1. Mg2Al3InO8 (Cm): optB88-vdW calculated band gap 3.03 eV
2. Co2AlGe2 (P-3m1), ε_biax = +1% in the (0001) plane: r2SCAN calculated band gap 0.00 eV
3. GeO2 (Fddd): PBEsol calculated band gap 2.38 eV [observed: GeO2 (rutile, P42/mnm): band gap 4.6 eV]
4. Ga3AlB3N7 (R3m), at p = 8 GPa: revTPSS calculated band gap 2.59 eV
5. MgSbO3 (R-3), on the lattice of MgBiO3: HISS+SOC calculated band gap 2.97 eV
6. As2SnSe5 (P1), at the lattice parameters of Sb2SnSe5: rVV10 calculated band gap 0.81 eV
7. TaGe (Cmcm), at the lattice parameters of HfGe: HSE06 calculated band gap 0.00 eV
8. V8Pd (I4/mmm), at 3 GPa: HISS calculated band gap 0.00 eV
9. NbCo2B2 (Fmmm): PBEsol+DMFT calculated band gap 0.00 eV
10. InAlN2 (I-42d), under uniaxial strain of -1% in the [001] direction: r2SCAN calculated band gap 1.82 eV [observed: Al0.5In0.5N (alloy, wurtzite, P63mc): optical gap 2.56 eV (film, sputtered on sapphire, degenerate n-type 10^20-10^21 cm-3, Burstein-Moss shifted)]
11. ZrSnSSe3 (Cm): B1WC calculated band gap 1.18 eV
12. CsRbLi2Te2 (P4mm): rev-vdW-DF2 calculated band gap 2.15 eV
13. CsRb3S2 (P-4m2), at the lattice parameters of CsRb3Se2: LDA calculated band gap 1.47 eV
14. ZrTiNb2N4 (Pmmm): HSEsol calculated band gap 0.00 eV
15. Mg4BrClI6 (Cm): SCAN+rVV10 calculated band gap 4.03 eV
16. TiNbCN (P21/m): PBEsol+DMFT calculated band gap 0.00 eV
17. CuCd2GaSe4 (I-4): HSE12s calculated band gap 1.46 eV
18. Li3Ga3SSe5 (Cm): PBEsol+D3 calculated band gap 0.00 eV
19. LiLaS2 (R3m): HSE06 calculated band gap 3.05 eV
20. PbO (P42/mnm): B3LYP calculated band gap 0.98 eV [observed: PbO (tetragonal, P4/nmm): band gap 1.9 eV (indirect)]
21. Mg5Y3 (I4/mmm): MS2 calculated band gap 0.00 eV
22. Sc2GaAlN4 (P4/mmm), ε_biax = +2.4% in the (001) plane: rev-vdW-DF2 calculated band gap 0.38 eV
23. LaZrB4 (P6/mmm): HSE06 calculated band gap 0.00 eV
24. IrPt2Al2 (C2/m): HSE06 calculated band gap 0.00 eV
25. PbSiCSn (P3m1): HSE06 calculated band gap 0.00 eV
26. SiS2 (P42/nmc): LDA calculated band gap 1.39 eV
27. B2S3 (Cmc21), +1% [100] uniaxial strain, lateral dimensions fixed: HSE06 calculated band gap 3.09 eV [observed: unstrained B2S3 (phase not stated): band gap 3.7 eV]
28. Cd2PbO4 (C2/m): HSE06 calculated band gap 1.19 eV [observed: Cd2PbO4 (amorphous): optical gap 1.8 eV]
29. CaSi2O5 (C2/c), at the lattice parameters of CaGe2O5: r²SCANh calculated band gap 5.36 eV
30. Ta2PtAg3 (R-3m): r²SCAN-L calculated band gap 0.00 eV
31. BaGeP2 (I-42d): GW (G0W0@r²SCAN) calculated band gap 1.28 eV
32. ZrNiP (P-6m2): HSE06 calculated band gap 0.00 eV